Q: What does r²SCAN+rVV10 give for an unsupported 8-cation-layer (101) slab cleaved from ferroelectric o-Hf₀.₅Zr₀.₅O₂ (Pca21) (polar c axis, alternate Hf and Zr layers, under +1.5% biaxial strain, OH⁻/H⁺ capping, 1 of each per 38 Å² cell, OH⁻ on the positive face and H⁺ on the negative face) (remark: not checked against measurements)?
A: The average cation Bader charge in cation layer 1 (counted from the positive polar surface) is 2.63 e, the average cation Bader charge in cation layer 2 (counted from the positive polar surface) is 2.64 e, the average cation Bader charge in cation layer 3 (counted from the positive polar surface) is 2.67 e, the average cation Bader charge in cation layer 4 (counted from the positive polar surface) is 2.67 e, the average cation Bader charge in cation layer 5 (counted from the positive polar surface) is 2.68 e and the average cation Bader charge in cation layer 6 (counted from the positive polar surface) is 2.67 e.

Task: estimate the HSE06 on r²SCAN+rVV10 geometries result for hexagonal wurtzite AlN with a cation-site Si fraction of 4.17% and an anion-site C fraction of 4.17% (cell and ions relaxed to zero stress, single Al₄₆Si₂C₂N₄₆ SQS cell) (remark: this method missed its lab check).
Answer: calculated bandgap energy (counting any defect levels) 5.08 eV

Task: estimate the rev-vdW-DF2//r²SCAN+rVV10 result for the etch step *RuO + *F → RuOF(g) (the Ru is an adatom, and takes F from the terrace) on Ru(101̄0) whose terrace holds 1.1 F atoms per nm² (cell area 0.92 nm²) (remark: not checked against measurements; its electronic state is in doubt; r2SCAN+rVV10's magnetism here may be an artefact; the open-shell product is less sure).
Answer: ΔE to the separated products 6.00 eV and product desorption energy, starting from its lowest-energy adsorption mode found 6.36 eV

Q: What does ωB97M-V/C-PCM//B3LYP-D4 with no outer waters give for the conversion of [TaO(OH)₄(H₂O)]⁻ by C₂H₅NO₂ into [TaO(C₂H₄NO₂)(OH)₃]⁻ plus 2 H₂O in aqueous solution (ligand, in any protonation state: acetohydroxamate) (remark: not checked against measurements, and ωB97M-V/SMD's mean absolute error on binding constants is 9.3 log units)?
A: The common logarithm of the reaction equilibrium constant at 25 °C is 8.3.

Task: estimate the rev-vdW-DF2 result for an ordered monolayer of the phosphonic acid C6H2F5O3P (R-PO(OH)2 → RPO3H* + ½ H2, R = pentafluorophenyl) on bare (110) surface of RuAl (surface density 2.66 molecules per nm², 1 in each cell) (remark: r2SCAN+rVV10's magnetism here may be an artefact).
Answer: average number of bonds to the surface 2 per molecule and mean d(O_mol–Ru_surf) 2.17 Å

Q: What does r²SCAN+rVV10//rev-vdW-DF2 give for H2 adsorbed on Mo(110) precovered with 2.3 (EtCp) per nm² (1.75 nm² cell) (remark: the same calculation in rev-vdW-DF2 missed its lab check on clean surfaces; an adsorbed state may be short-lived; it may split as it lands)?
A: The adsorption energy ΔE_ads (exothermic negative) is -0.29 eV.

Q: What does rev-vdW-DF2 give for an ordered monolayer of the phosphonic acid C11H25O3P (R-PO(OH)2 → RPO3H* + ½ H2, R = undecyl) on pristine (111) facet of Ni (surface density 4.81 molecules per nm², 1 in each cell) (remark: this kind of calculation missed its lab check)?
A: The d_SAM (top uncoated-surface atom to top adsorbate atom, excl. H) is 16.2 Å.

Q: What does hybrid DFT (HSE06) give for a nearest-neighbor Hf_La–Vac_O pair in hexagonal La₂O₃ (charge 0, spin 1/2, on the O site with 4 La at a mean 2.39 Å, about Cs symmetry, nucleus: La with 6 O at 2.37 to 2.79 Å, with the most spin, mean of 2 alike) (remark: hardly checked against measurements for such a metal; this charge is never the stable one; the orbital term is left out, and may be large; the isotropic part lacks core polarization)?
A: The lanthanum-139 principal hyperfine constant closest to zero is 11.7 MHz, the middle eigenvalue of the ¹³⁹La hyperfine interaction tensor (ordered by absolute value) is 28.4 MHz and the lanthanum-139 principal hyperfine constant Azz (largest in magnitude) is 31.2 MHz.

Task: estimate the DFT (PBEsol) result for Hf on 1L 1T-SnS₂ (one adsorbed atom) (remark: the same calculation in r2SCAN+rVV10 missed its lab check on barriers).
Answer: minimum activation energy for surface diffusion by hopping 0.805 eV

Q: What does DFT (r2SCAN) give for a Ga atom (bonded to 5 O at 1.86 to 2.03 Å) in amorphous In-Ga oxide (In:Ga = 1:2) (defect-free, quenched sample 8) (remark: such values missed their lab check; a learned potential made the glass; the sign means little, as η is near 1)?
A: The C_Q(⁷¹Ga) is 13.0 MHz and the EFG tensor asymmetry is 0.92.

Task: estimate the rev-vdW-DF2 result for SiH3 adsorbed on Si-terminated tetragonal WSi2(112) precovered with 14.5 F per nm² (1.24 nm² cell) (remark: the surface itself rearranges; the layer rearranges into a higher form than its reference, and a lower one may exist; the layer has a lower arrangement that the search missed; may include a further rebuilding of the surface).
Answer: shortest adsorbate-surface Si-Si bond length 2.40 Å and r_max(Si–H), adsorbate-internal bonds 1.49 Å

Task: estimate the ωB97X-D3(BJ) result for the gas-phase silylation Cu(iPr-amd) + SiH4 → Cu(SiH3) + HiPr-amd (HiPr-amd: N,N'-diisopropylacetamidine, iPr-amd: N,N'-diisopropylacetamidinate).
Answer: reaction entropy ΔSr (298 K, 1 bar) 31.1 J/(mol K)

Task: estimate the PBEsol on HSE06 geometries result for a nearest-neighbor Sr_Hf–Ti_Hf pair in monoclinic HfO₂ [#14] (charge -1, spin 1/2, about C1 symmetry, nucleus: Ti with 6 O at 1.84 to 2.17 Å, part of the defect, 2.85 Å from the atom with the most spin) (remark: this charge is never the stable one).
Answer: N↑ − N↓ in the atom's Voronoi cell -0.010 electrons

Q: What does optB88-vdW//rev-vdW-DF2 give for the reaction NiCp(NO)* → Ni(Cp)* + NO* on Al/Ni-terminated NiAl(110) precovered with 12.8 Al per nm² (0.94 nm² cell) (remark: the same calculation in rev-vdW-DF2 missed its lab check on clean surfaces' barriers; the surface itself rearranges; it binds differently on the clean surface)?
A: The ETS(covered) − ETS(clean), both relative to the gas phase is -1.22 eV.

Task: estimate the RPBE result for diffusion of the pair of substitutional S and a vacancy on Sc sites in bulk L12 Al3Sc (remark: not checked against measurements; a path might leave an antisite behind; may depend on the cell's width).
Answer: migration energy 2.70 eV

Task: estimate the HSE06-D3(BJ)//r²SCAN+rVV10 result for the reaction Ga* + 3 iPrOH(g) → Ga vacancy holding 3 H + Ga(OiPr)3(g) at a top Ga atom (originally bonded to 3 O) on bare (010) surface of β-Ga₂O₃ (cell area 1.37 nm²) (remark: r2SCAN+rVV10 missed its lab check on which materials etch; the surface is metastable, as it has a lower form).
Answer: ΔE_overall per atom removed -2.00 eV

Q: What does RPBE//r²SCAN+rVV10 give for the reaction Br* + H* → HBr(g) (recombinative desorption) at two neighbouring rebonded atoms at a step's foot (Ge-Br and Ge-H) on otherwise H-passivated Si(001)-2×1 surface with rebonded SB steps (surface supercell of 4.73 nm²) (remark: not checked against measurements; a state with two lone dangling bonds may have a lower, spin-polarized form)?
A: The E_rxn to fully separated products is 2.06 eV.

Q: What does DFT (PBEsol) give for Ni₂Si [#62] (structure type Co₂Si, b < a < c, shear plane (010), shear direction [100], all other σij = 0)?
A: The Cauchy shear stress at 1.4% shear strain is 1.06 GPa, the Cauchy shear stress at 3.5% shear strain is 2.55 GPa, the Cauchy shear stress at 7% shear strain is 4.62 GPa, the Cauchy shear stress at 10.5% shear strain is 5.84 GPa, the Cauchy shear stress at 14% shear strain is 6.15 GPa and the Cauchy shear stress at 17.5% shear strain is 6.32 GPa.

Task: estimate the DFT (r2SCAN) result for rock salt ZnO with In on 8.33% of the cation sites and compensating vacancies on 4.17% of the cation sites (stress-free, one quasi-random Zn42In4O48 cell) (remark: not checked against measurements).
Answer: a-axis length 4.302 Å

Task: estimate the hybrid DFT (HSE06) result for a nearest-neighbor N_As–Se_As pair in GaAs (charge 0, spin 1/2, about Cs symmetry, nucleus: Ga with 1 N at 2.06 Å and 3 As at 2.50 to 2.52 Å, 3.36 Å from the atom with the most spin, mean of 2 alike) (remark: this charge is never the stable one; the cell is far too small for this state).
Answer: N↑ − N↓ in the atom's Voronoi cell 0.055 electrons, Ns↑ − Ns↓ in the atom's PAW sphere 0.029 electrons, local p-channel spin population (PAW-sphere projection) 0.011 electrons and integrated d spin density inside the atomic PAW sphere 0.002 electrons

Q: What does DD-r²SCAN give for W_Al in corundum (Al₂O₃) (net spin moment: 0 μB for charge -3, 1 μB for charge -4) (remark: one charge is never the lowest (negative U); a lower electronic state was found; an unsure charge correction; one vibration describes it poorly; a lower state was found; from an extrapolated curve; such barriers missed their lab check, and real ones can be far lower)?
A: The non-radiative electron-capture barrier by Marcus theory, starting from charge state -3 is 0.05 eV.

Task: estimate the RPBE on rescaled r²SCAN geometries result for an isolated [21̄1̄0] nanowire with a diameter of 0.46 nm, made of Al₃Ni₂ [#164] (wire stoichiometry Al₃Ni₂, 5 atoms in the 1D unit cell, temperature 300 K, axial current flow) (remark: not checked against measurements).
Answer: ballistic conductance G with a rigid -0.2 eV shift of the Fermi level 2.96 G₀, ballistic conductance G with a rigid -0.1 eV shift of the Fermi level 3.00 G₀, ballistic conductance G with a rigid +0.1 eV shift of the Fermi level 2.99 G₀ and ballistic conductance G with a rigid +0.2 eV shift of the Fermi level 3.03 G₀

Q: What does DFT (r2SCAN) give for an O atom (bonded to 1 Ga and 3 Zn; 2.63 Å from the defect) at interstitial H (charge -1; as H on metal; nearest metals Zn at 1.6 Å, Zn at 1.7 Å, Zn at 2.3 Å, Zn at 2.5 Å and Ga at 2.9 Å) in amorphous Ga-Zn oxide (Ga:Zn = 1:2) (remark: such values missed their lab check; a learned potential made the glass; usually not the lowest form at this charge)?
A: The C_Q (e²qQ/h) of ¹⁷O is 2.67 MHz and the EFG tensor asymmetry is 0.41.

Q: What does B2GP-PLYP-D3(BJ)//ωB97X-D3(BJ) give for the gas-phase dissociation La(OH)(OiPr)2 → La(OH)(OiPr) + OiPr (remark: not checked against measurements)?
A: The bond dissociation energy D_0 is 4.74 eV.

Task: estimate the hybrid DFT (HSE06) result for H_i point defect near the interface of a-La₂O₃ on a-HfO₂ (site in a-La₂O₃ at 0.1 Å from interface no. 1, bound to 1 O in the +1 state and to 1 Hf plus 2 La in the -1 state) (remark: one site in one model; shallow levels aren't counted).
Answer: stable charge state at the a-La₂O₃ VBM 1 e and q(EF = E_CBM), a-La₂O₃ -1 e

Task: estimate the r²SCAN+rVV10//rev-vdW-DF2 result for IrF₆* → IrF₅* + F* on Ir(211) precovered with 3.7 Si/nm² (A = 1.09 nm²) (remark: the same calculation in rev-vdW-DF2 missed its lab check on clean surfaces' barriers; the clean surface was searched harder than the layer; the clean surface's value is doubtful; further bonds break past the saddle; it binds differently on the clean surface).
Answer: ETS(covered) − ETS(clean), both relative to the gas phase -1.24 eV

Q: What does HSE06 ΔSCF on r²SCAN+rVV10 geometries give for a surface O atom (bonded to H and 3 Y; 0.2 Å above the adsorbate-free surface's top heavy atom) beside reacted EtSH (split into C2H5S (on Y) and H (on O)) on bare bixbyite Y2O3(111) (coverage 0.52 per nm²) (remark: its lab check passed, but had no case like this; other products may be lower)?
A: The binding energy Eb of the oxygen 1s level with respect to the vacuum level of the surface without adsorbates (calibrated to one measured line) is 536.39 eV and the O 1s relative binding energy (substrate line set to zero) is 2.64 eV.

Q: What does binary-encounter-Bethe (BEB) theory on G0W0 levels//ωB97X-D3(BJ) give for gaseous ScCl2(OiPr) (name: dichloro(isopropoxo)scandium) (remark: not checked against measurements)?
A: The maximum total EI cross section is 20.6 Å² and the electron impact energy at maximum σ_ion is 74 eV.

Q: What does DFT (r2SCAN) give for interstitial H next to interstitial O in 4H-SiC [P63mc] (net spin 1 μB at charge 0 and 0 μB at charge -1, in a metastable form at charge -1) (remark: one charge is never the lowest (negative U); one charge would lose its carrier to a band; such barriers missed their lab check, and real ones can be far lower)?
A: The ΔEb for electron capture, q = 0 (classical, from potential energy curves along the configuration coordinate) is 0.22 eV.

Task: estimate the hybrid DFT (HSE06) result for interstitial K in cubic Sc2O3 [Ia-3] (remark: the carriers may be the host's own; a lower state may be missing; the host's gap may be too narrow; this method missed its lab check).
Answer: (+/0) thermodynamic transition level above the valence band edge 4.90 eV and (+/0) thermodynamic transition level below the conduction band edge 0.81 eV

Task: estimate the r²SCAN + harmonic transition-state theory result for V_O defect in the interface region of a-HfO₂ on a-SiO₂, interface model 2 (5.3 Å into the amorphous SiO2 from interface 1, total charge 0, reaction: Si-Si + H2 → Si-H + H-Si) (remark: one path at one site in one model; only H's modes are counted; no tunnelling; not checked against measurements).
Answer: kf,H/kf,D at 125 °C 1.7, kf,H/kf,D at 400 °C 1.8, deuterium kinetic isotope effect (kH/kD) for the backward reaction at 125 °C 2.5 and deuterium kinetic isotope effect (kH/kD) for the backward reaction at 400 °C 1.9

Q: What does hybrid DFT (HSE06) give for layer-doped Pca21 HfO₂ (La cation fraction 6.25%, adjacent cation planes parallel to the ab plane filled in succession, charge compensated by vacancies on 1.56% of the O sublattice) (unstrained Hf₃₀La₂O₆₃ supercell) (remark: not checked against measurements)?
A: The arithmetic mean of the Voigt and Reuss bulk moduli is 201 GPa and the modulus of rigidity (Hill average) is 107 GPa.